## Sr₃Al₃Ge₂SbO₁₄ (P321), at 300 K
DFT-r2SCAN results
ω at 50% κph accumulation: 61 cm⁻¹
ω at 90% κph accumulation: 290 cm⁻¹

## Bi2CuIrO8 (Cmmm), at 600 K
DFT-r2SCAN results
ω at 50% κph accumulation: 59 cm⁻¹
ω at 90% κph accumulation: 164 cm⁻¹